When Mn1 P1 Pt1 (P4/nmm) is calculated with r²SCAN+rVV10 (remark: doubtful), the volume is 15 Å³/atom.

When K1 O2 Y1 (P63/mmc) (under an applied pressure of 10 GPa) is calculated with DFT-r2SCAN, the bulk modulus is 132 GPa.

When Mn5 Ni1 (Amm2) is calculated with MEAM (force field) (remark: without LO-TO splitting), the top optical phonon is 239 cm-1.

When C5H4F2OS2 (C2/c) is calculated with RS-DDH, the calculated band gap is 6.3 eV.